We ran RPBE on a single Mo adatom at a close-packed step of Pd(100) (remark: the same calculation in r2SCAN+rVV10 missed its lab check on barriers; the adatom is metastable, as it's lower once it enters or rearranges the surface; it may sink or react before it hops; the slab's magnetism may be an artefact) and found that its upper-terrace diffusion barrier (hopping) is 1.438 eV, its barrier to adatom hopping along the ascending step edge, on the lower terrace side is 0.918 eV, its step-descent barrier by hopping, from the upper step edge is 1.906 eV, its Ehrlich-Schwoebel (ES) barrier, hopping mechanism, as descent saddle minus terrace saddle is 0.468 eV, its interlayer diffusion barrier by the exchange (push-out) mechanism, from the upper step edge is 0.017 eV and its Ehrlich–Schwöbel barrier via atomic exchange (saddle-point energy at the step minus that on the terrace) is -1.421 eV.
We ran HISS on interstitial H near the interface of pseudomorphic Ge on Si(001) (bonded to 2 Ge (charge +1) or 1 Ge (charge -1), 5.8 Å into Ge from interface 1) (remark: one site in one model; one charge is only metastable; a charge may be bound only by the small cell; the same calculation in HSE06 missed its lab check) and found that its 0/-1 trap level above the germanium valence band edge is -0.01 eV.